Simulation summary

formula & symmetry & system & theory & remark & γ_surf [J/m^2] \\
\hline
Ag2CdSiS4 & Pc & (011) surface & r²SCAN & - & 0.30 \\
Y2Ti2Co15 & R-3m & (21-31) face & r²SCAN & - & 2.17 \\
Ca2PdGe3 & P6/mmm & (20-21) surface & r²SCAN & - & 0.88 \\
NdPdAs & P63/mmc & (11-24) face & r²SCAN & - & 1.08 \\
HfGe2 & Cmcm & (131) surface & r²SCAN & - & 1.21 \\
WPt & P4/mmm & (001) face & r²SCAN & - & 2.69 \\
CaLaAlO4 & I4mm & (001) surface & r²SCAN & may be polar & 1.26 \\
Ca2SiS4 & Pnma & (121) surface & r2SCAN+rVV10 & - & 0.68 \\
cadmium orthogermanate (Cd2GeO4) & Pnma & (310) face & r²SCAN & - & 0.72 \\
tetragonal dimanganese boride & I4/mcm & (111) face & r²SCAN & - & 2.75 \\
HgGa2O4 & Fd-3m & (210) face & r²SCAN & may be polar & 1.10 \\
LiAl5 & P6/mmm & (10-13) face & r2SCAN+rVV10 & - & 0.79 \\
LiCdGe & P21/c & (10-1) face & r²SCAN & perhaps lowered by a distortion & 0.53 \\
Pt2Si & I4/mmm & (001) surface & r²SCAN & - & 1.53 \\
half-Heusler MgCuBi & F-43m & (331) surface & GGA-PBEsol & - & 0.79 \\
Hf5Zr2N2 & C2/m & (10-1) face & r²SCAN & - & 1.86 \\
Nb2WSe2S4 & Cm & (001) face & r2SCAN+D4 & - & 0.17 \\
Ba3Bi2MgO9 & P63/mmc & (11-26) face & r2SCAN+rVV10 & may be polar & 1.20 \\
B2 CoBe & - & (210) face & r²SCAN & - & 2.57 \\
O3-NaScO2 & - & (10-17) face & r²SCAN & - & 1.02 \\
Ba5Cr5O14 & P-3m1 & (01-12) face & r²SCAN & - & 0.88 \\
HfZr2Mn8Al & Cm & (001) face & r²SCAN & - & 2.12 \\
Cd2InBi5 & Cm & (20-1) face & r2SCAN+rVV10 & - & 0.50 \\
Ca2Pt2Ge & C2/c & (111) face & DFT-LDA & - & 1.15 \\